Computed values

Compound & System & Functional & Remark & Average high-frequency dielectric constant ε$_{∞}$ \\
\hline
polar orthorhombic (Pca21) Hf0.5Zr0.5O2 with Eu on 18.8% of the cation sites and compensating vacancies on 4.69% of the O sites & stress-free, one quasi-random Hf13Zr13Eu6O61 cell & r²SCAN & not checked against measurements; the polar phase is strongly distorted; a more distorted form of the stress-free polar phase is lower & 4.68 \\